Computed values

* bare AlN(10-10), surface N atom (bonded to 3 Al, and to Al of the adsorbate; level with the adsorbate-free surface's top heavy atom) beside intact adsorbed AlMe3, coverage 1.08 per nm²: r²SCAN+rVV10 (remark: at best metastable, as a reacted form is lower) min. N-Al bond distance 1.86 angstrom, longest N–Al bond 1.89 angstrom, nitrogen–aluminum bond distance to the adsorbate 1.89 angstrom